Computed values

| compound | system | functional | remark | common logarithm of the fraction of sites occupied by the intact molecule at equilibrium at 250 °C, disregarding reactions |
|---|---|---|---|---|
| bare Cu(111) | HfCl4 adsorbed on a full inhibitor layer of isopropanol (bound by iPrOH → C3H7O* + ½ H2; 3.4 per nm²), 1.48 nm² cell, gas at 10 Pa | transition-state theory on rev-vdW-DF2//r²SCAN+rVV10 | not checked against measurements; the adsorbed precursor has a lower state, perhaps behind a barrier; with estimated vibrations | -9.9 |